formula, case, theory, net moment [μB/atom]
RhCo3Pt, "thin (11-20)-oriented layer, thickness ~8 Å, Ni replacing the outermost Rh atoms", HSE06, 1.5